DFT results

With DFT (r2SCAN), we obtain for monoclinic La2Ni3Zn2 [C2/m] a real part ε_1 of the complex permittivity for 633 nm light of -1.4 and an imaginary part of the dielectric function at 633 nm of 17. With DFT (r2SCAN), we obtain for NbIr [Pmma] a real part ε_1 of the complex permittivity for 633 nm light of 4.9 and an imaginary part of the dielectric function at 633 nm of 25. Calculations on rhombohedral Sc4Ir2Au [R-3m] with DFT (r2SCAN) yield a real part ε_1 of the complex permittivity for 633 nm light of 1.8 and an imaginary part of the dielectric function at 633 nm of 18. With DFT (r2SCAN), we obtain for tetragonal Mn6RuRh [P4/mmm] a real part ε_1 of the complex permittivity for 633 nm light of 3.4 and an imaginary part of the dielectric function at 633 nm of 27. With DFT (r2SCAN), we obtain for rhombohedral Y8PtSe4S3 [R-3m] a real part ε_1 of the complex permittivity for 633 nm light of -1.5 and an imaginary part of the dielectric function at 633 nm of 6.2. Calculations on tetragonal Ag2BeSnTe4 [I-42m] with r2SCAN+rVV10 yield a real part ε_1 of the complex permittivity for 633 nm light of 9.5 and an imaginary part of the dielectric function at 633 nm of 3.1. Calculations on orthorhombic Y2Pd2In [Cmmm] with DFT (r2SCAN) yield a real part ε_1 of the complex permittivity for 633 nm light of -4.9 and an imaginary part of the dielectric function at 633 nm of 14. Calculations on UFe2P2 [I4/mmm] with DFT (r2SCAN) yield a real part ε_1 of the complex permittivity for 633 nm light of 1.6 and an imaginary part of the dielectric function at 633 nm of 20. Calculations on hexagonal SrPdCu [P-6m2] with DFT (r2SCAN) yield a real part ε_1 of the complex permittivity for 633 nm light of 2.7 and an imaginary part of the dielectric function at 633 nm of 13. With r2SCAN+rVV10, we obtain for SrCoSi [P4/nmm] a real part ε_1 of the complex permittivity for 633 nm light of -1.8 and an imaginary part of the dielectric function at 633 nm of 9.5. With DFT (r2SCAN), we obtain for CaAuAl4 [Cmcm] a real part ε_1 of the complex permittivity for 633 nm light of -1.6 and an imaginary part of the dielectric function at 633 nm of 29. With DFT (r2SCAN), we obtain for monoclinic YbMgF4 [C2/c] a real part ε_1 of the complex permittivity for 633 nm light of 2.8 and an imaginary part of the dielectric function at 633 nm of 0.36. Calculations on monoclinic Ni3Bi4 [C2/m] with DFT (r2SCAN) yield a real part ε_1 of the complex permittivity for 633 nm light of -9.4 and an imaginary part of the dielectric function at 633 nm of 21. Calculations on tetragonal Y2RuZn [P4/mmm] with DFT (r2SCAN) yield a real part ε_1 of the complex permittivity for 633 nm light of -0.60 and an imaginary part of the dielectric function at 633 nm of 14. Calculations on cubic Mn7O12 [Im-3] with r2SCAN+U yield a real part ε_1 of the complex permittivity for 633 nm light of 6.5 and an imaginary part of the dielectric function at 633 nm of 4.4. Calculations on Mg4PdAu5 [C2/m] with DFT (r2SCAN) yield a real part ε_1 of the complex permittivity for 633 nm light of -19 and an imaginary part of the dielectric function at 633 nm of 12.